First-principles data

| Compound | Space group | Theory | Shortest interatomic distance [Å] |
|---|---|---|---|
| Pd5Ag7 | C2/m | r²SCAN | 2.802 |
| monoclinic RuKO3 | P2_1/c | HSE | 1.713 |
| monoclinic TiCaF6 | C2/m | HSE | 1.864 |
| monoclinic Sn2PbCs2Te4 | C2/m | HSE | 2.850 |
| monoclinic Pd6Ca2Sb | C2/m | r²SCAN | 2.571 |
| monoclinic Zn2Pd3O8 | C2/m | HSE | 1.950 |
| monoclinic CrTi2HfC4 | C2/m | r²SCAN | 2.120 |
| monoclinic SnPb4Se5 | C2/m | HSE | 3.029 |
| monoclinic Sn2GaNb5 | C2/c | r²SCAN | 2.577 |
| double perovskite PtLa2MgO6 | - | HSE | 2.008 |
| monoclinic NiPt2Ru3 | Cm | GGA-PBEsol | 2.604 |
| monoclinic ordered InAs0.2Sb0.8 | Cm | r²SCAN | 2.661 |
| monoclinic Ni2PdPt2Fe2 | C2/m | r²SCAN | 2.551 |
| monoclinic Pd8SbP2 | C2/m | r²SCAN | 2.342 |
| Bi3SbSe6 | P21/m | GGA-PBEsol | 2.667 |
| monoclinic SnPb3Se4 | C2/m | r²SCAN | 3.028 |
| monoclinic Ti2CoSe4 | C2/m | GGA-PBEsol | 2.402 |
| monoclinic NbBa2N3 | C2/c | HSE | 1.888 |
| monoclinic CuScSSe | C2/m | HSE | 2.331 |
| SrP2 | P21/c | GGA-PBEsol | 2.190 |
| monoclinic KCNSe | P2_1/c | HSE | 1.168 |
| monoclinic Zn4Rh2Mg3 | C2/m | r²SCAN | 2.635 |
| monoclinic Ga2Ni5Pt2 | C2/m | r²SCAN | 2.452 |
| monoclinic Sn2Ni3CuSb | Cm | GGA-PBEsol | 2.461 |
| monoclinic Sn2Au3Sb | C2/c | r²SCAN | 2.751 |
| monoclinic ordered InP0.4As0.6 | C2 | HSE | 2.562 |
| monoclinic Ga3Ni2Ca2 | C2/m | r²SCAN | 2.399 |
| Ga3AlN4 | Cm | r²SCAN | 1.894 |
| monoclinic Rb2HOCl | P2_1/m | HSE | 0.964 |
| monoclinic Ag3Au | C2/m | r²SCAN | 2.886 |
| monoclinic Mg2Si3O8 | C2/m | HSE | 1.731 |
| CuTe2Se2 | C2/c | GGA-PBEsol | 2.368 |